Simulation summary

## trigonal Zn$_{4}$SSe$_{2}$Te [P3m1]
MACE-MPA-0 (machine-learned potential) results
elastic constant C44: 18.93 GPa
Poisson's ratio (Hill average): 0.314
longitudinal speed of sound in a polycrystal: 4.115 km/s
transverse speed of sound in a polycrystal: 2.142 km/s
elastic Debye temperature: 246.3 K

## Hf2Zr2TiO10 [R-3m]
SevenNet-l3i5 (machine-learned potential) results
elastic constant C44: 142.5 GPa

## rhombohedral ordered Hg$_{0.5}$Cd$_{0.5}$Te [R3m]
Stillinger-Weber (force field) results
elastic constant C44: 15.42 GPa
Poisson's ratio (Hill average): 0.323
longitudinal speed of sound in a polycrystal: 3.059 km/s
transverse speed of sound in a polycrystal: 1.565 km/s
elastic Debye temperature: 161.4 K

## β-Sn$_{3}$N$_{4}$
PET-MAD-S 1.6 (machine-learned potential) results
elastic constant C44: 30.93 GPa
Poisson's ratio (Hill average): 0.371
Vickers hardness (empirical estimate): 4.937 GPa
longitudinal speed of sound in a polycrystal: 5.234 km/s
transverse speed of sound in a polycrystal: 2.367 km/s
elastic Debye temperature: 310.6 K
expt.: Sn3N4 (γ, spinel, Fd-3m): Vickers hardness 11 GPa

## SrBaRhO4 [I4mm]
MACE-MPA-0 (machine-learned potential) results
elastic constant C44: 38.86 GPa

## SnSi3 [P-4m2]
PBEsol results
elastic constant C44: 55.52 GPa

## Ru4CSi3 [R3]
MACE-MPA-0 (machine-learned potential) results
elastic constant C44: 53.71 GPa
Poisson's ratio (Hill average): 0.297
longitudinal speed of sound in a polycrystal: 5.610 km/s
transverse speed of sound in a polycrystal: 3.015 km/s
elastic Debye temperature: 429.6 K

## tetragonal ordered Ge$_{0.75}$Si$_{0.25}$ [P$\bar{4}$m2]
GFN1-xTB (tight binding) results
elastic constant C44: 43.29 GPa
Poisson's ratio (Hill average): 0.287
Vickers hardness (empirical estimate): 5.454 GPa
longitudinal speed of sound in a polycrystal: 5.296 km/s
transverse speed of sound in a polycrystal: 2.897 km/s
elastic Debye temperature: 334.7 K

## trigonal MgGeN$_{2}$ [P3m1]
PET-OMat-S+D3(BJ) (machine-learned potential) results
elastic constant C44: 57.58 GPa

## hexagonal Co$_{6}$HfSiGe$_{5}$ [P6mm]
PET-OMat-S (machine-learned potential) results
elastic constant C44: 77.33 GPa
Poisson's ratio (Hill average): 0.267
longitudinal speed of sound in a polycrystal: 5.816 km/s
transverse speed of sound in a polycrystal: 3.279 km/s
elastic Debye temperature: 461.8 K

## β-Sn [I4$_{1}$/amd]
MACE-MPA-0 (machine-learned potential) results
elastic constant C44: 6.83 GPa
Poisson's ratio (Hill average): 0.378
expt.: C44 21.93 GPa (white tin, single crystal, 288 K), Poisson's ratio 0.33 (tetragonal, 298 K)

## trigonal Cd$_{2}$HgS$_{2}$Se [P3m1]
PET-MAD-S 1.6 (machine-learned potential) results
elastic constant C44: 12.00 GPa